{"formula": "trigonal Mo2Ti (10-11)", "sg": "P-3m1, No. 164", "case": "d_slab = 8.9 Å", "xc": "HSE06 hybrid DFT", "E_vac − EF [eV]": 3.85}
{"formula": "SnPd", "case": "film with its surfaces parallel to the (110) planes, thickness: approx. 10 Å", "xc": "rev-vdW-DF2", "E_vac − EF [eV]": 4.46}